amorphous form of InGaZnO4, O atom (bonded to 2 In, 1 Ga and 1 Zn; 3.07 Å from the defect) at an O vacancy holding one H (charge +1; as H on metal; the missing O was bonded to 1 Ga and 3 Zn; nearest metals Zn at 1.8 Å, Zn at 1.9 Å, Zn at 2.6 Å, Ga at 3.0 Å and In at 3.4 Å)
functional: DFT-r2SCAN
remark: not checked against measurements; a learned potential made the glass; without the cell's charged background, about 0.2 eV higher per unit of positive charge; with the core hole its sign may differ
O 1s XPS binding energy shift (initial-state approximation) referenced to the mean of all O sites in the defect-free film: 0.44 eV
O 1s binding energy shift in the initial-state approximation, relative to the same atom without the defect: 0.06 eV